Simulation summary

1. AlAsGa$_{2}$InSb$_{3}$ (space group Cm, #8): DFT (PBE) bulk modulus 45 GPa
2. Cu$_{6}$NiPt (space group P-6m2, #187): PET-OMat-S (machine-learned potential) bulk modulus 160 GPa